Computed values

We ran r2SCAN on Pb3ZrTiSnO9 (Cm) (-1% biaxial strain parallel to (010)) and found that its maximum first-shell Sn–neighbour separation r_max is 2.100 Å and its strain perpendicular to the (010) plane is 0.671 %.